First-principles data

GLLB-SC predicts that Ba1 S1 Se1 (Cmcm) has an effective mass of electrons of 0.93 m0.

r²SCAN gives Ge4SSe2Te (C2/m) (remark: doubtful: the gap is so narrow that the bands may be inverted) an effective mass of electrons of 0.09 m0.

HSE06 predicts that Pt4S7Te (R3m) has an effective mass of electrons of 0.36 m0.

MS0 gives Be1 Cd1 Ge2 P4 (I4̄) an effective mass of electrons of 0.29 m0.

r²SCAN+D3(BJ) gives As4 S7 (P1̄) an effective mass of electrons of 0.38 m0.

r²SCAN+D3(BJ)-ATM predicts that Li1 Lu1 O6 Si2 (R3̄) has an effective mass of electrons of 0.62 m0.

r²SCAN predicts that As1 Cs1 P2 Zn4 (P4/mmm) has an effective mass of electrons of 0.22 m0.

r²SCAN predicts that Mg3 O8 Si2 Zn1 (P3̄m1) has an effective mass of electrons of 0.41 m0.

GGA-PBEsol predicts that As8 Ge1 Mg4 Sn3 (P1) has an effective mass of electrons of 0.06 m0.

optPBE-vdW gives Nb2 O7 Pb2 (C2/m) (remark: doubtful: it relaxed to a cell whose proportions differ from the given one's by over 8%) an effective mass of electrons of 0.76 m0.

HSE06 predicts that As1 Cu2 In4 Sb1 Te4 (C222) has an effective mass of electrons of 0.05 m0.

TASK gives In4Al2AsP5 (P3m1) an effective mass of electrons of 0.16 m0.